DFT results

Compound  Symmetry  Case  Theory  Remark  Result
tetragonal ordered ZnS0.8Se0.2  I-4m2, no. 119  -  HSE06 hybrid DFT  -  calculated energy gap 3.2 eV
monoclinic TiV2NbO8  Pm, no. 6  -  PET-OMat-S (machine-learned potential)  -  K0 102 GPa
trigonal In2Al2N3Sb  P3m1, no. 156  -  DFT-LDA  -  enthalpy of formation -0.7 eV/atom
SnGeBi4Te8  -  sheet, +2% uniaxial strain in its plane, at right angles to a shortest lattice vector  optB86b-vdW  doubtful: the k-points may have missed a band edge, or a crossing of bands  calculated energy gap 0.1 eV
Sr2RuSnO6  I4/m  -0.5% biaxial strain in the (100) plane  DFT (PBE)  not the ground state  lattice constant c 8.154 angstrom; ρ 6.210 g/cm³; ⟨dNN⟩ 2.128 angstrom; smallest first-neighbour distance of ruthenium 1.977 angstrom; longest Ru bond length in the first coordination shell 2.038 angstrom; out-of-plane strain ε⊥ for the (100) orientation 0.465 %
trigonal In2GaAlSb4  P3m1, no. 156  +2.4% (0001) biaxial strain  r2SCAN meta-GGA  -  lowest zone-centre optic mode frequency (negative when imaginary) 29.60 1/cm
orthorhombic NaInOS  Pmm2, no. 25  -  r2SCAN meta-GGA  -  calculated energy gap 0.5 eV
monoclinic SnTi2O6  C2, no. 5  +0.5% (001) biaxial strain  DFT (PBEsol)  -  cell volume per atom 19 Å³ per atom